compound; symmetry; functional; result
KTlTe5; Cm, No. 8; r2SCAN+rVV10; "mean Bader charge (K) 0.81 e; mean Bader charge (Tl) 0.49 e; mean Bader charge (Te) -0.26 e"
Ca6Ga2Sb; Immm, No. 71; r2SCAN meta-GGA; "mean Bader charge (Ca) 1.21 e; mean Bader charge (Ga) -2.26 e; mean Bader charge (Sb) -2.23 e"
Mg8Ni; I4/mmm, No. 139; r2SCAN meta-GGA; mean Bader charge (Ni) -5.48 e
Sr7Y6SF30; R-3; r2SCAN meta-GGA; "mean Bader charge (Sr) 1.74 e; mean Bader charge (Y) 2.37 e; mean Bader charge (S) -1.33 e; mean Bader charge (F) -0.84 e"
Bi6O8S; R-3, No. 148; r2SCAN meta-GGA; "mean Bader charge (Bi) 1.83 e; mean Bader charge (O) -1.24 e; mean Bader charge (S) -1.11 e"
RhIrB; Fdd2, No. 43; r2SCAN meta-GGA; "mean Bader charge (Rh) 0.05 e; mean Bader charge (Ir) -0.29 e; mean Bader charge (B) 0.24 e"
Ru2Ge3; P-4c2, No. 116; r2SCAN meta-GGA; "mean Bader charge (Ru) -0.38 e; mean Bader charge (Ge) 0.26 e"
CdC6O4Cl2·3H2O; C2/c, No. 15; r2SCAN+rVV10; "mean Bader charge (Cd) 1.43 e; mean Bader charge (H) 0.64 e; mean Bader charge (C) 0.63 e; mean Bader charge (O) -1.22 e; mean Bader charge (Cl) -0.22 e"